When Al2O3/GaN(0001) with N_O near the interface (a-Al2O3/GaN(000-1) N-face, interface 2, 1.8 Å into the a-Al2O3, site bonded to 3 Al) is calculated with HISS (remark: one site in one model; includes a wider rearrangement of the stack; the same calculation in HSE06 missed its lab check), the effective correlation energy U (charge +2) is 1.14 eV and the effective correlation energy U (charge +1) is -0.15 eV.
When V_O defect in the interface region of GeO2 on Ge(001) (0.6 Å into the amorphous GeO2 from interface 1, total charge 0, reaction: among the atoms of Ge-Ge + NH3, a step that breaks N-H and forms Ge-H) is calculated with r2SCAN meta-GGA (remark: one path at one site in one model; a more direct path may be much lower; an end point may not be fully relaxed; the path dips below its start; not checked against measurements), the forward barrier is 0.37 eV.